Calculated properties

Formula; Symmetry; System; Method; Remark; Result
ordered TaSi0.5Ge0.5; Pmm2; point defect Sn_Si, 1/8 substitution; PBEsol; -; mean density of states in a window of roughly ±0.4 eV centred on E_F 0.397 states/eV per atom
TaWS3Se; P3m1; -; r²SCAN+D3(BJ); -; mean density of states in a window of roughly ±0.4 eV centred on E_F 0.361 states/eV per atom
MnP-type nickel germanide; -; -; LDA; -; mean density of states in a window of roughly ±0.4 eV centred on E_F 0.344 states/eV per atom
CuMnSb; I-4m2; point defect V_Sb (q = 0), 24-atom host supercell; PBEsol; -; "mean density of states in a window of roughly ±0.4 eV centred on E_F 0.449 states/eV per atom; spin polarization around the Fermi energy -5.91 %; M_tot per cell 0.327 Bohr magnetons; largest single-site spin moment (m_max) 3.881 Bohr magnetons"
LiMg2Pt; Fm-3m; point defect V_Li (q = 0), 32-atom host supercell; PBEsol; -; mean density of states in a window of roughly ±0.4 eV centred on E_F 0.346 states/eV per atom
Zr3Cu4Si2; P31m; point defect V_Si (q = 0), 27-atom host supercell; PBEsol; -; mean density of states in a window of roughly ±0.4 eV centred on E_F 0.530 states/eV per atom
Mn3Ir; P63/mmc; point defect Ir_Mn (q = 0), 24-atom host supercell; LDA; doubtful: the run may have ended in a false, metastable or unconverged electronic or spin state; "mean density of states in a window of roughly ±0.4 eV centred on E_F 0.911 states/eV per atom; M_tot per cell 0.000 Bohr magnetons; largest single-site spin moment (m_max) 0.000 Bohr magnetons"
Cu2TlTe2; I4/mmm; neutral Cu interstitial, 25-atom cell; r²SCAN; -; mean density of states in a window of roughly ±0.4 eV centred on E_F 0.340 states/eV per atom
Nb6CN2; P-3m1; point defect C_i (q = 0), 36-atom host supercell; PBEsol; -; mean density of states in a window of roughly ±0.4 eV centred on E_F 0.420 states/eV per atom
CoNiSi4; Pmmn; point defect V_Co (q = 0), 24-atom host supercell; LDA; -; mean density of states in a window of roughly ±0.4 eV centred on E_F 0.237 states/eV per atom
CdSnSb2; R3m; -; PBE; -; mean density of states in a window of roughly ±0.4 eV centred on E_F 0.256 states/eV per atom
HfZr3CN3; P3m1; -; r²SCAN; -; mean density of states in a window of roughly ±0.4 eV centred on E_F 0.243 states/eV per atom
CdCuAl4O8; F-43m; -; LDA; doubtful; "mean density of states in a window of roughly ±0.4 eV centred on E_F 0.225 states/eV per atom; spin polarization around the Fermi energy -93.03 %"
Pt3Zn3Sn2; Pmm2; Al substituting for Zn (site 1 of 2), 8.33% Al; PBEsol; -; mean density of states in a window of roughly ±0.4 eV centred on E_F 0.300 states/eV per atom
geversite (platinum diantimonide); -; point defect Sb_Pt (q = 0), 24-atom host supercell; PBEsol; -; mean density of states in a window of roughly ±0.4 eV centred on E_F 0.286 states/eV per atom
Ta2NbGe6; C222; vanadium dopant on a tantalum site, 1/8 substitution; PBE; -; mean density of states in a window of roughly ±0.4 eV centred on E_F 0.366 states/eV per atom
Cd7Ag; Fm-3m; -; SCAN; -; mean density of states in a window of roughly ±0.4 eV centred on E_F 0.351 states/eV per atom
BaMg14Ga; Amm2; -; PBEsol; -; mean density of states in a window of roughly ±0.4 eV centred on E_F 0.490 states/eV per atom
TaNbSn4Se12; -; sheet; PBE; -; mean density of states in a window of roughly ±0.4 eV centred on E_F 0.283 states/eV per atom
Mg3ZnN; R-3m; -; PBE; doubtful; mean density of states in a window of roughly ±0.4 eV centred on E_F 0.294 states/eV per atom
magnesium tin nitride (MgSnN2); P-6m2; point defect C_N (next to 3 Mg and 2 Sn), 1/16 substitution; PBE; doubtful; mean density of states in a window of roughly ±0.4 eV centred on E_F 0.181 states/eV per atom
Si3GeSn2; P3m1; point defect P_Sn (next to 4 Si), 25% P doping; PBE; doubtful; mean density of states in a window of roughly ±0.4 eV centred on E_F 0.157 states/eV per atom
W2MoGe2Si4; Fmm2; vanadium dopant on a tungsten site (next to 2 Ge and 8 Si), 1/6 substitution; r²SCAN; -; mean density of states in a window of roughly ±0.4 eV centred on E_F 0.209 states/eV per atom
C49 zirconium disilicide; -; point defect B_i (q = 0), 30-atom host supercell; PBEsol; -; mean density of states in a window of roughly ±0.4 eV centred on E_F 0.366 states/eV per atom